Compound	Space group	Theory	Remark	Calculated E<sub>g</sub>(surface, semilocal) [eV]
CdSiP<sub>2</sub> chalcopyrite	-	a search for surface states (r²SCAN)	may differ on a face or cut of like energy	1.27
half-Heusler HfIrSb	F-43m	a search for surface states (r²SCAN)	may differ on a face or cut of like energy	0.15
Ba4Ge5Si3O20	P1	a search for surface states (r²SCAN)	may differ on a face or cut of like energy	4.06
Ga2Ge2O7	P2/m	a search for surface states (r²SCAN)	-	2.14
BaAl4O7	Pmn21	a search for surface states (r²SCAN)	a learned potential puts a cut that couldn't be used 0.18 J/m² lower	2.69
Cu3Al3Si5P8Se4	I-4	a search for surface states (r²SCAN)	-	1.27
Ba<sub>2</sub>(AsO<sub>4</sub>)Cl	Pbcm, no. 57	a search for surface states (r²SCAN)	-	4.84
AgMgInSe<sub>3</sub>	Cm, no. 8	a search for surface states (r²SCAN+rVV10)	may differ on a face or cut of like energy	0.66
YAlO<sub>3</sub>	P6<sub>3</sub>cm, no. 185	a search for surface states (r²SCAN)	-	3.97
Ag<sub>2</sub>ZnBe<sub>3</sub>Al<sub>2</sub>Te<sub>8</sub>	P1, no. 1	a search for surface states (r²SCAN+rVV10)	-	1.83
ZnInGaP<sub>4</sub>H<sub>4</sub>	P-42<sub>1</sub>m, no. 113	a search for surface states (r²SCAN)	-	2.11
Ba<sub>2</sub>Al(PO<sub>4</sub>)<sub>2</sub>(OH)	P2<sub>1</sub>/m, no. 11	a search for surface states (r²SCAN)	-	4.49